Computed values

With r²SCAN+rVV10, we obtain for Cs<sub>4</sub>SnSeCl<sub>4</sub> (space group P-1, no. 2) a ΔH<sub>f</sub> of -1.91 eV atom⁻¹. With DFT (r2SCAN), we obtain for PtAuSn<sub>5</sub>Bi<sub>2</sub> (space group R3m, no. 160) a ΔH<sub>f</sub> of -0.11 eV atom⁻¹. Calculations on KPtTe<sub>2</sub> (space group C2/m, no. 12) with DFT (PBE) yield a ΔH<sub>f</sub> of -0.61 eV atom⁻¹. Calculations on Rb3As2Cl9 (space group P-3m1) with r²SCAN+rVV10 yield a ΔH<sub>f</sub> of -1.55 eV atom⁻¹. With DFT (r2SCAN), we obtain for Pr<sub>3</sub>ZnBi<sub>5</sub> (space group P6<sub>3</sub>/mcm, no. 193) a ΔH<sub>f</sub> of -0.64 eV atom⁻¹. With DFT (r2SCAN), we obtain for LiPt<sub>6</sub>Be (space group R-3, no. 148) a ΔH<sub>f</sub> of -0.23 eV atom⁻¹. Calculations on K<sub>2</sub>Pb<sub>2</sub>S<sub>3</sub> (space group R32, no. 155) with DFT (r2SCAN) yield a ΔH<sub>f</sub> of -0.88 eV atom⁻¹. With r²SCAN+rVV10, we obtain for Rb2Mn3S4 (space group Ibam) a ΔH<sub>f</sub> of -1.31 eV atom⁻¹.